First-principles data

* hexagonal K2MnF6: r2SCAN+U one-dimensional rms displacement of K atoms at 298 K 0.139 Å, one-dimensional rms displacement of Mn atoms at 298 K 0.107 Å, one-dimensional rms displacement of F atoms at 298 K 0.148 Å
* Al5Sb3Te3 [Pmm2, #25]: r2SCAN+rVV10 one-dimensional rms displacement of Al atoms at 298 K 0.112 Å, one-dimensional rms displacement of Sb atoms at 298 K 0.104 Å, one-dimensional rms displacement of Te atoms at 298 K 0.117 Å
* Cu2ZnSiTeS3 [Cm, #8]: DFT-r2SCAN one-dimensional rms displacement of Cu atoms at 298 K 0.122 Å, one-dimensional rms displacement of Zn atoms at 298 K 0.110 Å, one-dimensional rms displacement of Si atoms at 298 K 0.084 Å, one-dimensional rms displacement of Te atoms at 298 K 0.090 Å, one-dimensional rms displacement of S atoms at 298 K 0.091 Å
* chalcopyrite MgSnSb2: r2SCAN+rVV10 one-dimensional rms displacement of Mg atoms at 298 K 0.143 Å, one-dimensional rms displacement of Sn atoms at 298 K 0.123 Å, one-dimensional rms displacement of Sb atoms at 298 K 0.125 Å
* KV(HPO3)2 [Cmc2_1, #36]: r2SCAN+U one-dimensional rms displacement of K atoms at 298 K 0.139 Å, one-dimensional rms displacement of V atoms at 298 K 0.083 Å, one-dimensional rms displacement of H atoms at 298 K 0.160 Å, one-dimensional rms displacement of P atoms at 298 K 0.081 Å, one-dimensional rms displacement of O atoms at 298 K 0.120 Å
* SrGeWO6 [P312, #149]: DFT-r2SCAN one-dimensional rms displacement of Sr atoms at 298 K 0.099 Å, one-dimensional rms displacement of Ge atoms at 298 K 0.076 Å, one-dimensional rms displacement of W atoms at 298 K 0.081 Å, one-dimensional rms displacement of O atoms at 298 K 0.091 Å
* BiMnWO6 [Cc]: r2SCAN+U one-dimensional rms displacement of Bi atoms at 298 K 0.088 Å, one-dimensional rms displacement of Mn atoms at 298 K 0.076 Å, one-dimensional rms displacement of W atoms at 298 K 0.070 Å, one-dimensional rms displacement of O atoms at 298 K 0.091 Å
* CaCuIrO5 [P1, #1]: DFT-r2SCAN one-dimensional rms displacement of Ca atoms at 298 K 0.094 Å, one-dimensional rms displacement of Cu atoms at 298 K 0.094 Å, one-dimensional rms displacement of Ir atoms at 298 K 0.065 Å, one-dimensional rms displacement of O atoms at 298 K 0.095 Å
* BaCu2SnSeS3 [P1, #1]: r2SCAN+rVV10 one-dimensional rms displacement of Ba atoms at 298 K 0.114 Å, one-dimensional rms displacement of Cu atoms at 298 K 0.148 Å, one-dimensional rms displacement of Sn atoms at 298 K 0.108 Å, one-dimensional rms displacement of Se atoms at 298 K 0.118 Å, one-dimensional rms displacement of S atoms at 298 K 0.116 Å
* AgBS2 [P2_1, #4]: DFT-r2SCAN one-dimensional rms displacement of Ag atoms at 298 K 0.187 Å, one-dimensional rms displacement of B atoms at 298 K 0.120 Å, one-dimensional rms displacement of S atoms at 298 K 0.139 Å
* Mn2CrSe3S [Cm, #8]: DFT-r2SCAN one-dimensional rms displacement of Mn atoms at 298 K 0.105 Å, one-dimensional rms displacement of Cr atoms at 298 K 0.088 Å, one-dimensional rms displacement of Se atoms at 298 K 0.093 Å, one-dimensional rms displacement of S atoms at 298 K 0.098 Å
* Ba2As6O11 [P1, #1]: DFT-r2SCAN one-dimensional rms displacement of Ba atoms at 298 K 0.114 Å, one-dimensional rms displacement of As atoms at 298 K 0.111 Å, one-dimensional rms displacement of O atoms at 298 K 0.146 Å